* Mg8Ni2In [C2/m]: r2SCAN meta-GGA mean atoms-in-molecules (AIM) basin volume for Mg 8.0 Å3, mean atoms-in-molecules (AIM) basin volume for Ni 47.2 Å3, mean atoms-in-molecules (AIM) basin volume for In 50.0 Å3